DFT results

Formula & Symmetry & Case & Method & Remark & Result \\
\hline
beta-Si3N4 & P63/m & Ge on Si's site, charge -1, spin 1/2, about Cs symmetry, nucleus: N with 2 Si at 1.65 to 1.69 Å and 1 Ge at 1.92 Å, 1.92 Å from the atom with the most spin, mean of 2 alike & r2SCAN on HSE06 geometries & this charge is never the stable one; in a test radical the isotropic part was over 25% off the all-electron value & ¹⁴N Fermi contact hyperfine constant 96.4 MHz; ¹⁴N anisotropic hyperfine constant b (A∥ = a + 2b) 7.30 MHz \\
AlN (aluminium nitride) & - & N$_\text{Al}$, charge +1, spin 1/2, about Cs symmetry, nucleus: N with 1 N at 1.45 Å and 3 Al at 1.98 to 2.09 Å, 1.45 Å from the atom with the most spin, mean of 2 alike & PBEsol on HSE06 geometries & - & ¹⁴N Fermi contact hyperfine constant 0.98 MHz; ¹⁴N anisotropic hyperfine constant b (A∥ = a + 2b) 4.15 MHz; ¹⁴N nuclear quadrupole coupling constant 5.52 MHz; ∫(ρ↑ − ρ↓) dV over the atom's Voronoi cell 0.075 electrons \\
wurtzite GaN & P63mc & Si on Ga's site next to a vacancy of Ga, charge +1, spin 3/2, about C1 symmetry, nucleus: N with 3 Ga at 1.93 to 1.94 Å, with the most spin & r2SCAN on HSE06 geometries & a state with opposed spins is lower; the ground state is unsure; in a test radical the isotropic part was over 25% off the all-electron value & ¹⁴N Fermi contact hyperfine constant 19.9 MHz; ¹⁴N anisotropic hyperfine constant b (A∥ = a + 2b) 12.7 MHz \\
Si$_2$N$_2$O (disilicon dinitride oxide) & Cmc2$_1$, orthorhombic & Fe$_\text{Si}$, charge -1, spin 5/2, about C1 symmetry, nucleus: N with 2 Si at 1.67 to 1.68 Å and 1 Fe at 1.90 Å, 1.9 Å from the atom with the most spin & PBEsol on HSE06 geometries & - & ¹⁴N Fermi contact hyperfine constant 4.65 MHz; ¹⁴N anisotropic hyperfine constant b (A∥ = a + 2b) 0.77 MHz; ¹⁴N nuclear quadrupole coupling constant -1.13 MHz; ∫(ρ↑ − ρ↓) dV over the atom's Voronoi cell 0.199 electrons \\